Task: estimate the revPBE result for TiCr2NbO8 (space group Cmmm) (at 4 GPa).
Answer: mean density of states in a window of roughly ±0.4 eV centred on E_F 0.232 states/eV per atom, spin polarisation in the vicinity of the Fermi level 99.41 % and max. atomic spin moment m_s 2.347 μ_B

Task: estimate the PBE+D3(BJ) result for TiWS2Se2 (space group No. 8).
Answer: ρ 6.646 g/cc, average nearest-neighbour interatomic distance 2.443 Å, unit cell dimension a 12.21 Å, cell parameter along the b axis 3.274 Å, c-axis lattice parameter 5.762 Å and interaxial angle β in the conventional cell 100.1 degrees